Nitrogen at the oxygen position (NO) in indium gallium zinc oxide (InGaZnO4) [P2/m] (Ga and Zn ordered in rows, charge +1, spin 1, on the O site with 2 Ga and 2 Zn at a mean 1.99 Å, about Cs symmetry) was studied in r2SCAN on HSE06 geometries (remark: this charge is never the stable one), where its net spin on all the Ga atoms equals -0.01 electrons, its net spin on all the In atoms equals 0.00 electrons, its net spin on all the N atoms equals 1.38 electrons, its net spin on all the O atoms equals 0.51 electrons and its net spin on all the Zn atoms equals 0.13 electrons.

Germanium at the nitrogen position (GeN) in gallium nitride (GaN) (charge 0, spin 1/2, about C1 symmetry) was studied in HSE06, where its net spin on all the Ga atoms equals 0.25 electrons, its net spin on all the Ge atoms equals 0.40 electrons and its net spin on all the N atoms equals 0.35 electrons.